{"formula": "the reaction CH3CHCHC* → CH2CHCHC* + H* on Ru(10-11)", "xc": "rev-vdW-DF2", "d(C–H) at the transition state for the bond being cleaved [Å]": 1.48, "modulus of the imaginary harmonic frequency of the transition structure on a rigid slab [cm^-1]": 826, "net adsorbate charge at the transition state from Bader analysis [e]": -0.73, "ΔZPE‡ (forward) [eV]": -0.15}
{"formula": "conversion of surface-bound cyclo[CH(O)CH2CH2CHCHCH] to cyclo[CH(O)CH2CHCHCHCH] by O adatoms, with OH* as co-product, on Rh(111)", "xc": "rev-vdW-DF2", "d(C–H) at the transition state for the bond being cleaved [Å]": 1.46, "length of the forming H-O bond in the transition state [Å]": 1.14, "modulus of the imaginary harmonic frequency of the transition structure on a rigid slab [cm^-1]": 948, "net adsorbate charge at the transition state from Bader analysis [e]": -1.05, "ΔZPE‡ (forward) [eV]": -0.16}